| Crystal | Case | Method | Remark | Result |
|---|---|---|---|---|
| surface reaction Si<sub>2</sub>H<sub>6</sub>(ads) → 2 SiH<sub>3</sub>(ads) on Si-terminated NbSi<sub>2</sub>(10-12) with 7.8 CH<sub>3</sub>O per nm² coadsorbed | 1.53 nm² cell | RPBE//rev-vdW-DF2 | the surface itself rearranges; an adsorbed state may be short-lived; it may split as it lands; the barrier may be too low, as DFT didn't follow the whole path; the reactant is unbound in this method, so this means little | E<sub>TS</sub> − E<sub>IS</sub>, with the adsorbed reactant as initial state 3.80 eV |
| the reaction SiHBr3* → SiHBr2* + Br* on Mo/Si-terminated tetragonal MoSi2(110) | - | rev-vdW-DF2 | this method missed its lab check; it probably has a faster way to split; the saddle is mainly another motion than the bond's breaking; further bonds break past the saddle | E<sub>TS</sub> − E<sub>IS</sub>, with the adsorbed reactant as initial state 0.27 eV; transition-state energy referenced to the vapour-phase reactant -2.14 eV |
| loss of CH<sub>3</sub>CH(CH<sub>2</sub>)CH<sub>3</sub> from cyclopentadienyl Al(CH<sub>3</sub>CH(CH<sub>2</sub>)CH<sub>3</sub>)2(Cp)* to give Al(CH<sub>3</sub>CH(CH<sub>2</sub>)CH<sub>3</sub>)(Cp)* and CH<sub>3</sub>CH(CH<sub>2</sub>)CH<sub>3</sub>* on the Al termination of NiAl(100) | - | optB88-vdW//rev-vdW-DF2 | the same calculation in rev-vdW-DF2 missed its lab check; a bond is so stretched that an adsorbate may be little more than its pieces; an adsorbate's ring lies on the surface, and has nearly left its metal | E<sub>TS</sub> − E<sub>IS</sub>, with the adsorbed reactant as initial state 0.83 eV |
| dissociation of adsorbed Si<sub>2</sub>H<sub>6</sub> into adsorbed SiH<sub>3</sub>SiH<sub>2</sub> and H on Br-precovered Mo(110) (3.6 Br atoms per nm²) | 1.12 nm² cell | RPBE//rev-vdW-DF2 | an adsorbate has partly split; it may split as it lands; a reactant or product has no intact minimum; further bonds break past the saddle | E<sub>TS</sub> − E<sub>IS</sub>, with the adsorbed reactant as initial state 0.05 eV |
| the reaction Rh(MeCp)(chd)* → Rh(cyclo[CH2CHCHCHCHCH])(MeCp)* + H* on Rh(211) precovered with 7.3 CO per nm² | 1.78 nm² cell, chd: 1,3-cyclohexadiene | optB88-vdW//rev-vdW-DF2 | the same calculation in rev-vdW-DF2 missed its lab check on clean surfaces' barriers; the barrier may be too low, as DFT didn't follow the whole path | E<sub>TS</sub> − E<sub>IS</sub>, with the adsorbed reactant as initial state 0.79 eV; transition-state energy referenced to the vapour-phase reactant -1.77 eV |
| H loss from Si<sub>3</sub>H<sub>8</sub>* to give SiH<sub>3</sub>SiHSiH<sub>3</sub>* and H* on the Si-terminated (112) facet of tetragonal-phase WSi<sub>2</sub> already carrying 14.5 F adatoms per nm² | 1.24 nm² cell | RPBE//rev-vdW-DF2 | the surface itself rearranges; the layer rearranges into a lower form than its reference; the layer has a lower arrangement that the search missed; counts from the reactant's rearranged layer; the top may be too high, as its layer is in a higher form than the reactant's; may include a further rebuilding of the surface; the reactant is unbound in this method, so this means little | E<sub>TS</sub> − E<sub>IS</sub>, with the adsorbed reactant as initial state 1.46 eV |
| reaction Al(Me-amd)I2* → AlI2* + Me-amd* on Al/Cu-terminated η2-CuAl(001) (axes b < c < a) | Me-amd: N,N'-dimethylacetamidinate | rev-vdW-DF2 | this method missed its lab check | E<sub>TS</sub> − E<sub>IS</sub>, with the adsorbed reactant as initial state 0.60 eV; transition-state energy referenced to the vapour-phase reactant -2.14 eV |
| the reaction Ti(CH3)(NH2)Cp2* → Ti(NH2)Cp2* + CH3* on N/Ti-terminated TiN(100) | - | r2SCAN+rVV10//rev-vdW-DF2 | the same calculation in rev-vdW-DF2 missed its lab check; only an estimate, as no saddle converged | E<sub>TS</sub> − E<sub>IS</sub>, with the adsorbed reactant as initial state 0.30 eV |